Calculated properties

[SevenNet-l3i5 (machine-learned potential)] ZrNbN2 (space group P-6m2), +1.5% biaxial strain in the (0001) plane: E_strain = 8.251 meV per atom, average in-plane stress (σ_xx + σ_yy)/2 (tensile > 0) = 7.449 GPa
[MACE-MPA-0 (machine-learned potential)] O9Sr3TiZr2 (space group Cmmm), shear strain of +2.25% between the [010] and [100] directions: E_strain = 1.755 meV per atom, shearing stress (τ) = 1.922 GPa